DFT results

## VNaS2 (P-3m1)
r²SCAN results
maximum site-projected spin moment: 1.762 μB

## MnBr2 (C2/m), +3% shear strain between [010] and [001]
LDA results
maximum site-projected spin moment: 4.691 μB
elastic strain energy: 0.538 meV/atom
σ_shear: 0.233 GPa
measured: unstrained MnBr2 (CdI2 type, P-3m1): ordered moment 5 μB (for Mn)

## CoTiSr2O6 (P4/mmm), +4.5% uniaxial strain along [001]
LDA results
remark: doubtful: the k-mesh, or the interpolation on it, may be too coarse
maximum site-projected spin moment: 1.266 μB

## CdFe2O4 (I41/amd), -2% biaxial strain in the (001) plane
PBEsol results
maximum site-projected spin moment: 3.561 μB
average of the two in-plane principal stresses (tension taken as positive): -2.179 GPa